DFT results

When Zr₂CoAl₃ in #166 is calculated with r²SCAN, the mean atomic volume is 17 Å³ per atom. We ran r2SCAN+rVV10 on ZnSe in P3 and found that its B0 is 59 GPa. As measured, ZnSe (F-43m) has a bulk modulus of 62.5 GPa.